Within PBE, an atomically thin sheet of Ga2 Se1 Te1 is found to have a lowest optical phonon frequency at Γ (imaginary shown as negative) of 50.07 cm-1. Within PBEsol, Pb1 Sn1 Te2 (space group R-3m) is found to have a lowest optical phonon frequency at Γ (imaginary shown as negative) of 36.25 cm-1. Within rVV10, Fe1 Nb1 S4 (space group P-6m2) is found to have a lowest optical phonon frequency at Γ (imaginary shown as negative) of 19.33 cm-1. tantalum hemicarbide (space group R-3m) was studied in PBE, where its lowest optical phonon frequency at Γ (imaginary shown as negative) equals 130.3 cm-1. Ge1 Pd1 Pt1 Si1 (space group Pm) was studied in PET-OMat-S (machine-learned potential), where its lowest optical phonon frequency at Γ (imaginary shown as negative) equals 54.29 cm-1. Within PBE+D3(BJ), WMoS3Se (space group P3m1) is found to have a lowest optical phonon frequency at Γ (imaginary shown as negative) of 32.45 cm-1. Within PET-MAD-S 1.6 (machine-learned potential), an atomically thin sheet of H1 Si3 (biaxial in-plane strain ε = -1%) is found to have a lowest optical phonon frequency at Γ (imaginary shown as negative) of 70.43 cm-1. An atomically thin sheet of Mo1 Se1 Te1 was studied in optB88-vdW, where its lowest optical phonon frequency at Γ (imaginary shown as negative) equals 130.8 cm-1. Within MACE-MPA-0 (machine-learned potential), Zn5S3SeTe (space group R3m) is found to have a lowest optical phonon frequency at Γ (imaginary shown as negative) of 32.62 cm-1. Within PBE, gallium arsenide (space group P63mc) (cell parameters taken from InAs) is found to have a lowest optical phonon frequency at Γ (imaginary shown as negative) of 61.15 cm-1. Cd1 Hg1 S1 Se1 (space group R3m) (pressure: 4 GPa) was studied in PET-MAD-S 1.6 (machine-learned potential), where its lowest optical phonon frequency at Γ (imaginary shown as negative) equals 10.22 cm-1. Within PBE, Ge1 Si1 Ti2 (space group P2/m) ((001) plane strained biaxially by +3%, remaining dimensions unchanged) is found to have a lowest optical phonon frequency at Γ (imaginary shown as negative) of 58.28 cm-1. Within PBEsol, Ba2 O6 Sn1 Ti1 (space group P4mm) is found to have a lowest optical phonon frequency at Γ (imaginary shown as negative) of 94.50 cm-1, a direction-averaged optical dielectric constant of 5.133, a static refractive index n(0) averaged over directions of 2.265 and a birefringence (n_e − n_o) of -0.058. Cu1 F6 Mn1 V1 (space group P42nm) was studied in MACE-MPA-0 (machine-learned potential), where its lowest optical phonon frequency at Γ (imaginary shown as negative) equals 27.59 cm-1. Within MACE-MPA-0 (machine-learned potential), N8 Si3 Zr3 (space group Pm) is found to have a lowest optical phonon frequency at Γ (imaginary shown as negative) of 33.68 cm-1. Within PBE, cubic Na3SbSe4 (space group I-43m) (+1.2% biaxial strain in the (001) plane) is found to have a lowest optical phonon frequency at Γ (imaginary shown as negative) of 44.54 cm-1.